{"compound": "Si segregated at the Σ3 (112)[1-10] symmetric tilt grain boundary in fcc Ir", "system": "segregation site: most compressed Ir, boundary area per solute atom = 0.72 nm²", "method": "DFT (r2SCAN)", "remark": "this method missed its lab check", "segregation energy relative to a substitutional site in bulk Ir (negative = favorable segregation) [eV]": 0.11}